| Formula | Space group | System | Method | Remark | Result |
|---|---|---|---|---|---|
| cubic HfOS | P2₁3 | ε_[001] = +1.5%, uniaxial | DFT-r2SCAN | - | strain energy per atom 1.740 meV atom⁻¹; axial stress under uniaxial loading (tensile positive) 2.435 GPa |
| tetragonal ZrCo₄Al₅ | P4/mmm | - | DFT-HSE06 | doubtful: it includes the strain energy of another functional's geometry | formation energy per atom -0.45 eV/atom |
| monoclinic Ti₂NbWC₃ | Cm | (001)-plane biaxial strain: -1.2% | DFT-PBEsol | doubtful: the average over energy may be far from the value at the Fermi level itself, and can even change the other way | density of electronic states g(E) within roughly 0.2 eV on either side of the Fermi level 0.365 states/eV per atom |
| trigonal Ti₃Ru₄Ni₂Al₃ | P3m1 | - | OFR2 | - | density of electronic states g(E) within roughly 0.4 eV on either side of the Fermi level 0.517 states/eV per atom |